Calculated properties

ZB gallium arsenide, Be_Ga-Si_Ga pair, charge 0 by r2SCAN (remark: such values missed their lab check; one k-point can split like atoms by about 0.3 eV) -> initial-state shift in As 3d core-electron binding energy (ΔCEBE) from its perfect-crystal value, for a single atom 1.3 Å from the defect center 0.12 eV, average change in arsenic 3d binding energy from its perfect-crystal value for 2 atoms 3.0 Å from the defect center (initial-state approximation) -0.29 eV, average change in arsenic 3d binding energy from its perfect-crystal value for 2 atoms 3.1 Å from the defect center (initial-state approximation) 0.35 eV, initial-state shift in As 3d core-electron binding energy (ΔCEBE) from its perfect-crystal value, for a single atom 4.1 Å from the defect center -0.30 eV, initial-state shift in As 3d core-electron binding energy (ΔCEBE) from its perfect-crystal value, for a single atom 4.2 Å from the defect center 0.39 eV